Computed values

## vacancy on the Ga site near the interface of Si3N4 on both polar surfaces of Al0.25Ga0.75N, site 5.8 Å inside Al0.25Ga0.75N from interface 1, where the metal face (0001) of Al0.25Ga0.75N meets Si3N4, with 4 N nearest neighbours
HSE results
remark: one site in one model; the defect moves or rebonds away from this site; this method missed its lab check; includes rebonding
vertical level above valence band of Al0.25Ga0.75N (charge +3 to +2): 2.29 eV
relaxation energy after the vertical transition (charge +3 to +2): 1.09 eV
vertical level above valence band of Al0.25Ga0.75N (charge +2 to +3): 0.25 eV
relaxation energy after the vertical transition (charge +2 to +3): 0.95 eV
mass-weighted displacement ΔQ between the charge states (+3/+2): 4.1 amu^½ Å

## indium gallium oxide (amorphous, 2 In per 1 Ga), In atom (bonded to 6 O; 3.03 Å from the defect) at interstitial H (charge -1; as a hydroxyl; nearest metals In at 2.6 Å, In at 2.6 Å, Ga at 2.8 Å, Ga at 2.9 Å and In at 2.9 Å)
LAK on r²SCAN geometries results
remark: such values missed their lab check, which had only other elements; a learned potential made the glass; it may ionize in a larger cell; metals trap two of the electrons, and in HSE06 such forms are almost never as stable as charge +1; includes a lasting rearrangement of the glass
quadrupole coupling C_Q of ¹¹⁵In: 264 MHz